According to MACE-MPA-0 (machine-learned potential), the cubic V4GaS8(001) surface (4.9 Å slab) has a surface energy σ of 0.32 J m-2. According to PBEsol, the ThAg2(10-11) surface (space group No. 191) (10.3 Å slab) has a surface energy σ of 1.24 J m-2. At the PBEsol level, the CsLaCdN2(100) surface (space group No. 36) (3.7 Å slab) shows a surface energy σ of 0.45 J m-2. At the SCAN level, the (001) surface of HfZrO4 (space group P21/c) (10.8 Å film) (remark: doubtful: it includes the strain energy of another functional's geometry) shows a surface energy σ of 1.54 J m-2. At the PBE level, the (100) surface of B2AlN3 (space group I-4m2) (5.4 Å film) shows a surface energy σ of 0.54 J m-2. At the RPBE+D3 level, the (10-10) surface of wurtzite ZnO (space group P63mc) (11.2 Å film) (remark: doubtful: it includes the strain energy of another functional's geometry) shows a surface energy σ of 1.24 J m-2. At the PBE+D4 level, the ordered AlP0.5As0.5(11-20) surface (space group No. 160) (9.9 Å slab) shows a surface energy σ of 1.03 J m-2. At the TPSS level, the thorium oxysulfide(100) surface (space group No. 129) (5.9 Å slab) (remark: doubtful: it includes the strain energy of another functional's geometry) shows a surface energy σ of 1.17 J m-2. At the LDA level, the L10 PtZn(110) surface (8.1 Å slab) (remark: doubtful: it includes the strain energy of another functional's geometry) shows a surface energy σ of 2.35 J m-2. According to TPSS, the (100) surface of BiCuSeO (space group P4/nmm) (3.9 Å film) (remark: doubtful: it includes the strain energy of another functional's geometry) has a surface energy σ of 0.42 J m-2. According to PBE, the (100) surface of alpha-PbO2 (space group Pbcn) (10.1 Å film) (remark: doubtful: it includes the strain energy of another functional's geometry) has a surface energy σ of 1.27 J m-2. According to PBEsol, the TiHfCN(11-20) surface (space group No. 160) (7.8 Å slab) has a surface energy σ of 3.36 J m-2. According to PBE, the (110) surface of NiAl4 (space group I4/m) (17.3 Å film) has a surface energy σ of 0.77 J m-2. At the LDA level, the cuprite cuprous oxide(111) surface (4.9 Å slab) (remark: doubtful: it includes the strain energy of another functional's geometry) shows a surface energy σ of 1.09 J m-2. At the PBE level, the PtNiSi2(100) surface (space group No. 31) (7.0 Å slab) shows a surface energy σ of 1.57 J m-2. According to PET-OMat-S (machine-learned potential), the InGaSbBi(11-20) surface (space group No. 160) (4.5 Å slab) has a surface energy σ of 0.25 J m-2. At the r2SCAN level, the monoclinic cobalt monogermanide(110) surface (3.6 Å slab) (remark: doubtful: it includes the strain energy of another functional's geometry) shows a surface energy σ of 1.57 J m-2. According to PBEsol, the (0001) surface of Ti3N2 (space group R-3c) (9.5 Å film) has a surface energy σ of 3.19 J m-2. According to PET-OMAD-S (machine-learned potential), the Nb2CN(10-10) surface (space group No. 166) (4.5 Å slab) has a surface energy σ of 3.06 J m-2. According to PET-OMat-S (machine-learned potential), the delta-titanium nitride(001) surface (6.4 Å slab) has a surface energy σ of 1.09 J m-2. At the SevenNet-l3i5 (machine-learned potential) level, the CoPt(001) surface (space group No. 10) (19.4 Å slab) shows a surface energy σ of 1.94 J m-2. According to r2SCAN+D4, the (11-20) surface of Cd2Zn3S3Te2 (space group R3m) (6.3 Å film) (remark: doubtful: it includes the strain energy of another functional's geometry) has a surface energy σ of 0.36 J m-2. At the MEAM (force field) level, the LiMg2(0001) surface (space group No. 194) (22.7 Å slab) shows a surface energy σ of 0.72 J m-2. According to PBEsol, the ordered Sc0.6Al0.4N(100) surface (space group No. 12) (13.3 Å slab) has a surface energy σ of 3.45 J m-2.